Computed values

Q: What does r2SCAN+rVV10 give for a surface O atom (bonded to Si, and to Ga of the adsorbate; 0.4 Å below the adsorbate-free surface's top heavy atom) beside the adsorbed product of the step Ga-O-H* + HfCl4 → Ga-O-HfCl3* + HCl (earlier: GaMe3 binds at O-H and loses Me as CH4, then H2O replaces the grafted group's Me with OH, releasing CH4 (twice)) on α-cristobalite SiO₂(101) surface with 4.9 single silanol groups per nm² (surface coverage 0.61 nm⁻²) (remark: the product may have lower forms)?
A: The d_O-Si is 1.59 angstrom and the O–Ga(ads) bond length is 1.78 angstrom.

Task: estimate the r2SCAN+rVV10 result for an O atom (in C3H9OSi; bonded to Si, and to 2 Al and Ru of the surface) of reacted SiMe3(OMe) (split into C3H9OSi (on Al and Ru) and CH3 (on Al and Ru)) on RuAl(110) (clean surface) (surface coverage 1.00 nm⁻²) (remark: other products may be lower).
Answer: d_O-Si 1.70 angstrom, shortest O–Al bond length to the surface 1.96 angstrom, longest O–Al(surf) bond length 1.97 angstrom, bond length between adsorbate O and surface Ru 2.33 angstrom and height h above the top non-H atom of the adsorbate-free slab 1.3 angstrom

Task: estimate the RPBE at r2SCAN's lattice result for the O(N) defect in sinoite (Si₂N₂O) (C1-symmetric defect with net charge -1).
Answer: d_min(O–Si) at the defect 1.600 angstrom